Simulation summary

* La$_{3}$Hf$_{2}$N$_{6}$ (space group I4/mmm, #139): r²SCAN mean Bader charge (La) 1.91 e, mean Bader charge (Hf) 2.26 e, mean Bader charge (N) -1.71 e
* SrCaAs2O7 (space group P-1): HSE calculated band gap 5.7 eV
* Y$_{2}$RhPt (space group Pmc2$_{1}$, #26): r²SCAN states at the Fermi level per eV per atom of its element (Y 4d) 0.53, states at the Fermi level per eV per atom of its element (Rh 4d) 0.25, states at the Fermi level per eV per atom of its element (Pt 5d) 0.11
* PdPtBi$_{4}$ (space group P2$_{1}$/c, #14): r2SCAN+rVV10 absorption of a small sphere in water (400 to 700 nm) 12 μm²/μm³, absorption of a small sphere in water (700 to 1350 nm) 3.1 μm²/μm³
* Sr$_{9}$Cu$_{2}$Zn$_{4}$O$_{14}$ (space group C2/m, #12): r²SCAN elastic constant (C44) 49.1 GPa, elastic constant (C55) 42.6 GPa, elastic constant (C66) 35.3 GPa, elastic constant (C15) 3.4 GPa, elastic constant (C25) -1.5 GPa, elastic constant (C35) -0.6 GPa
* In$_{2}$HfS$_{3}$ (space group P2$_{1}$/m, #11): r2SCAN+rVV10 states at Fermi level with spin-orbit coupling 0.02 per eV per atom
* Sr$_{2}$Pd$_{2}$Ag (space group C2/c, #15): r²SCAN nearest neighbours (Pd–Pd) 2.75 Å, nearest neighbours (Pd–Ag) 2.77 Å, nearest neighbours (Sr–Pd) 3.11 Å
* KTmMgBr$_{6}$ (space group P-31c, #163): HSE (remark: 4f levels left out) calculated least direct gap 5.76 eV
* La$_{2}$ScPt$_{3}$Si$_{4}$ (space group P-4m2, #115): r²SCAN unscreened plasma energy of free electrons 3.59 eV, least unscreened plasma energy over polarisations 1.88 eV, lowest plasmon 15.61 eV, sunlight absorbed by an opaque piece 48 %, daylight through a 10 nm film 31 %, width of hyperbolic range 0.00 eV
* Tl$_{4}$SIF (space group P2$_{1}$/m, #11): r2SCAN+rVV10 electrons per atom (filled shells, I 5p) 5.2, band centre from the valence band top (filled shells, I 5p) -2.13 eV, electrons per atom (filled shells, F 2p) 5.6, band centre from the valence band top (filled shells, F 2p) -4.66 eV
* La2Bi7O14 (space group P1): r2SCAN+rVV10 shifted to the HSE06 gap calculated onset above band gap 0.16 eV, onset of direct absorption at 10 per μm 1.34 eV, direct absorption at 589 nm 5.6 per μm, efficiency of an ideal solar cell 0.5 μm thick by direct absorption 24.9 %
* CaLaPdGe$_{2}$ (space group C2/m, #12): r²SCAN interband ε2 (0.5 eV) 34, interband ε2 (0.75 eV) 21, interband ε2 (1 eV) 21, interband ε2 (1.25 eV) 21, interband ε2 (1.5 eV) 18, interband ε2 (2 eV) 15
* RbPtAtO$_{6}$ (space group P312, #149): r²SCAN hole mass (in the ab plane) 3.4 m_e, hole mass (along c) 19 m_e
* CsSrCrCl$_{6}$ (space group P312, #149): r2SCAN+U+rVV10 field gradient Vzz (Cs) -5.07 ×10²¹ V/m², field gradient's asymmetry (Cs) 0.00, quadrupole coupling size (Cs) 0.420 MHz, highest NQR line (Cs) 0.090 MHz, field gradient Vzz (Sr) 4.72 ×10²¹ V/m², field gradient's asymmetry (Sr) 0.00
* CuMgMn$_{3}$O$_{8}$ (space group C2/m, #12): r2SCAN+U nearest neighbours (Mn–O) 1.90 Å, nearest neighbours (Cu–O) 1.97 Å, nearest neighbours (Mg–O) 2.05 Å
* Fr$_{2}$RbScF$_{6}$ (space group Fm-3m, #225): r²SCAN volume 21 Å³/atom